formula & system & method & average volume per atom [Å³ per atom] \\
\hline
cubic SrHfO₃ & at 3 GPa & SevenNet-0+D3(BJ) (machine-learned potential) & 13.8 \\